{"compound": "CuZnF4", "space_group": "C2/c, monoclinic", "method": "r2SCAN", "b-axis hole effective mass [mₑ]": 17, "effective hole mass along a direction tilted 3° from the c axis [mₑ]": 30}
{"compound": "BaLaAlSe4", "space_group": "P2_1/m, monoclinic", "method": "r2SCAN+rVV10", "electron m* at 8° relative to [10−1] [mₑ]": 0.51, "effective electron mass in the b direction [mₑ]": 0.65, "electron m* at 22° relative to [101] [mₑ]": 0.84}
{"compound": "InTa(PO4)2(SO4)", "space_group": "Cc, monoclinic", "method": "r2SCAN", "formation energy per atom [eV per atom]": -2.25}
{"compound": "Sc4InSiN2", "space_group": "P-6m2, hexagonal", "method": "r2SCAN", "plasma frequency ω_p [eV]": 3.93, "root-mean-square Fermi velocity [×10⁵ m/s]": 4.74, "ρλ [×10⁻¹⁶ Ω m²]": 16.1, "ħω_p,min [eV]": 1.15, "largest intraband plasma frequency [eV]": 4.75, "ρλ along the most favorable axis [×10⁻¹⁶ Ω m²]": 11.2}